Computed values

Compound	Space group	Case	Method	Remark	Result
aqueous species TeO2F2²⁻	-	sawhorse structure, 2S + 1 = 1	ωB97M-V/SMD//B3LYP-D4 with 12 explicit outer waters	-	total intrinsic atomic orbital charge on the outer waters -0.59 e
the reaction Mo(NH2)(CO)4* → Mo(NH)(CO)4* + H* on Mo/N-terminated β-Mo2N(001)	-	-	harmonic transition-state theory on r2SCAN+rVV10//rev-vdW-DF2	the same calculation in rev-vdW-DF2 missed its lab check on barriers; the barrier may be far too high, as the path may not begin at the reactant's lowest pose	log10 of the backward rate constant in s⁻¹ (300 °C, per site at unit coverages) 1.6
Rh	Fm-3m	tungsten as a solute on the (111) face, W substituting for a mid-terrace surface Rh atom on unreconstructed vicinal (332), close-packed B-type steps (triangular microfacet), terrace width 12.3 Å, one W per 8.0 Å of step	DFT (PBEsol)	-	height above the unrelaxed terrace -0.10 Å; shortest W-Rh distance 2.56 Å
Sn-doped layered hexagonal ZnO with charge-compensating cation vacancies (Sn on 2.08%, vacancies on 2.08% of cation sites), layers held flat	-	zero stress, one Zn46SnO48 special quasirandom structure (SQS)	HSE06 on r2SCAN+rVV10 geometries	this method missed its lab check	calculated band gap (counting any defect levels) 2.7 eV
MoSi2	I4/mmm	stoichiometric compound	RPBE + transition-state theory with r2SCAN vibrations	the same calculation in r2SCAN missed its lab check on diffusion in compounds; a lower path may exist; may not be converged with the cell's size	Arrhenius activation energy at 300 °C of the net-transport (not tracer) diffusivity of Mo (along c) 8.09 eV; log10 of the net-transport (not tracer) diffusivity of Mo in cm²/s at 100 °C (along c) -106.6; log10 of the net-transport (not tracer) diffusivity of Mo in cm²/s at 300 °C (along c) -68.5; log10 of the net-transport (not tracer) diffusivity of Mo in cm²/s at 400 °C (along c) -58.0
the reaction SiClN(C(CH3)(NCH3))(CH3)* → Me-amd* + SiCl* on Co/Si-terminated CoSi2(110)	-	Me-amd: N,N'-dimethylacetamidinate	harmonic transition-state theory on optB88-vdW//rev-vdW-DF2	the same calculation in rev-vdW-DF2 missed its lab check on barriers	log10 of the forward rate constant in s⁻¹ (200 °C) 7.8; log10 of the forward rate constant in s⁻¹ (300 °C) 8.7; log10 of the forward rate constant in s⁻¹ (400 °C) 9.4; log10 of the backward rate constant in s⁻¹ (300 °C, per site at unit coverages) 4.5
Ta5N6	P63/mcm	Be interstitial	DFT (r2SCAN)	-	Bader charge of Be 1.74 e; magnetic moment of Be 0 μB; relaxation volume 2.2 Å³; shortest Be-N distance 1.71 Å
B–N bond rupture of B(NH2)2–NHB(NH2)2, a boron nitride cluster model, by water-solvated H3PO4	-	3 additional explicit H₂O, etchant at 1 mol L⁻¹, associative reaction path	ωB97M-V/SMD//B3LYP-D4	this method missed its lab check; probably overstates the barrier, as another protonated group would leave first	Gibbs energy barrier at 25 °C (largest rise from the reactants or any minimum reached first) 49.2 kJ/mol; log10 of the Eyring rate per bond in s⁻¹ (25 °C, 1 mol/L of etchant) 4.2
V_O–La complex (2 La in place of 2 Hf adjacent to the vacancy) near the HfO2/SiO2 interface (both amorphous)	-	2.7 Å into the a-HfO2 from interface 1	hybrid DFT (HSE06)	one site in one model; a metastable level; the glass itself may hold the carrier; includes a wider rearrangement of the stack; this method missed its lab check	transition level above valence band of amorphous HfO2 (+1/0) 0.90 eV
(101)-oriented alpha-cristobalite SiO2 with 4.9 Q3 Si-OH surface sites per nm²	-	band of the antisymmetric Si-C stretch of CH3 bonded to Si (mixed with the skeletal bend at Si bonded to two C, Cl and O; rock of CH3 bonded to Si; one mode per cell) at the reacting site after the step O-H* + SiMe3Cl → O-SiMe2Cl* + CH4, 1.6 nm² supercell	rev-vdW-DF2	not checked against measurements; the product may have lower forms	infrared intensity (per cell, field normal to the surface) 1.4 km/mol
O transport along the coincidence interface of W(110) with TiN(111), N-terminated	-	near-coincidence 14:13 cell, rotated through 0.8°, TiN layer under 0.8% and -2.2% in-plane strain	RPBE	the same calculation in r2SCAN missed its lab check; an idealized interface	activation energy including any defect formation (along [-111]) 1.83 eV; activation energy including any defect formation (along [1-12]) 1.83 eV; activation energy in the easiest direction minus the bulk's 1.62 eV; activation energy in the easiest direction minus the bulk's, plus the segregation energy -0.92 eV
O3 adsorbed on bare TiC(100)	-	coverage 0.82 per nm², reacted: split into 3 × O (on C and Ti), 2 O-O bonds opened	rev-vdW-DF2	the same calculation in r2SCAN+rVV10 missed its lab check; other products may be lower	reactive adsorption energy from the gas (negative if exothermic) -9.04 eV
amorphous Ga-Zn-O with Ga:Zn = 1:5	-	Zn atom (bonded to 4 O; 3.33 Å from the defect) at an O vacancy holding one H (charge -1; as H on metal; the missing O was bonded to 1 Ga and 3 Zn; nearest metals Zn at 1.6 Å, Zn at 2.2 Å, Zn at 2.2 Å, Ga at 2.3 Å and Zn at 3.3 Å)	HSE06 on r2SCAN geometries	such values missed their lab check; a learned potential made the glass; it may ionize in a larger cell; metals trap two of the electrons, and in HSE06 such forms are almost never as stable as charge +1	quadrupole coupling C_Q of ⁶⁷Zn 26.2 MHz
reaction Al(dmap)(CH3)* → Al(dmap)* + CH3* on Al/Cu-terminated η2-CuAl(001) (axes b < c < a)	-	dmap: 1-dimethylamino-2-propoxide	RPBE//rev-vdW-DF2	the barrier may be too low, as DFT didn't follow the whole path	activation barrier from the adsorbed reactant 0.81 eV
Si3H8 adsorbed on Ni-terminated δ-Ni2Si(100) (axes b < a < c) precovered with 5.7 Cl per nm²	-	1.05 nm² cell	r2SCAN+rVV10//rev-vdW-DF2	the same calculation in rev-vdW-DF2 missed its lab check on clean surfaces; an adsorbed state may be short-lived; it may split as it lands; an adsorbate has partly split	change in adsorption energy from the clean surface (positive if weaker) 2.09 eV
amorphous-phase In2O3	-	In atom (bonded to 5 O; 3.50 Å from the defect) at an O vacancy (charge +2; the missing O was bonded to 3 In; nearest metals In at 2.3 Å, In at 2.3 Å, In at 2.6 Å, In at 3.0 Å and In at 3.5 Å)	HSE06 on r2SCAN geometries	such values missed their lab check, which had only other elements; a learned potential made the glass; includes a lasting rearrangement of the glass	quadrupole coupling C_Q of ¹¹⁵In 257 MHz